Calculated properties

ClNd3O8Si2 [Pnma, no. 62], at 600 K
functional: DFT-r2SCAN
phonon frequency below which 50% of the heat is carried: 61 cm⁻¹
phonon frequency below which 90% of the heat is carried: 181 cm⁻¹

Mg3MnN4 [Pmn2_1, no. 31], at 300 K
functional: DFT-r2SCAN
phonon frequency below which 50% of the heat is carried: 96 cm⁻¹
phonon frequency below which 90% of the heat is carried: 218 cm⁻¹